DFT results

[PBEsol] Ni2RuSi8Ti (#65): longest Ti bond length in the first coordination shell = 2.561 Å
[PBE] NbTi3 (#44), -3% biaxial strain in the (100) plane: longest Ti bond length in the first coordination shell = 2.975 Å, out-of-plane strain normal to (100) = 2.246 %
[PBE] ordered Hf0.25Ti0.75O2 (#8), -2.25% biaxial strain in the (001) plane: longest Ti bond length in the first coordination shell = 1.973 Å, out-of-plane strain normal to (001) = 2.969 %
[r2SCAN] ordered Zr0.5Ti0.5Nb2N3 (#5), at 3 GPa: longest Ti bond length in the first coordination shell = 2.151 Å, (V − V0)/V0 = -0.990 %
[PBE] Sn2ZrTiO6 (Pmm2), +3% uniaxial strain along [001]: longest Ti bond length in the first coordination shell = 1.714 Å, ⟨ε⊥⟩ = -0.626 %
[r2SCAN] HfO8TaTi2 (#47), -1% biaxial strain in the (001) plane: longest Ti bond length in the first coordination shell = 2.041 Å, out-of-plane strain normal to (001) = 0.456 %
[r²SCAN+D3(BJ)] ordered Zr0.5Ti0.5Cl4 (#3), +0.5% biaxial strain in the (001) plane: longest Ti bond length in the first coordination shell = 2.571 Å, out-of-plane strain normal to (001) = -0.183 %
[PBEsol] ordered Zr0.25Ti0.75O2 (#8), +3% biaxial strain in the (010) plane: longest Ti bond length in the first coordination shell = 2.214 Å, out-of-plane strain normal to (010) = -2.391 %